Ni2CoGe in P4/mmm by PBEsol -> MAE per unit volume (positive for easy-axis anisotropy) 1.023 MJ/m³, orbital moment of the most magnetic element 0.051 Bohr magnetons, Poisson's ratio (Voigt–Reuss–Hill average) 0.295, longitudinal acoustic velocity (polycrystalline average) 6.171 km/s, shear sound speed (polycrystalline) 3.328 km/s, elastic-constant Debye temperature TD 498.8 K